First-principles data

ZnLi2O4 (I41/amd, tetragonal); MACE-MPA-0 (machine-learned potential) (remark: doubtful); min. optical phonon freq. at Γ (imag. as negative): -95.73 cm^-1
PbCdMg2 (Pmm2, orthorhombic); MACE-MPA-0 (machine-learned potential); min. optical phonon freq. at Γ (imag. as negative): 42.31 cm^-1
sulvanite-type Cu3TaS4 (P-43m), on the lattice of Cu3TaSe4; PET-OMAD-S (machine-learned potential); min. optical phonon freq. at Γ (imag. as negative): 84.41 cm^-1
lead selenide (Cmcm, orthorhombic), +2.4% strain along [100], no Poisson relaxation; rev-vdW-DF2; min. optical phonon freq. at Γ (imag. as negative): 22.13 cm^-1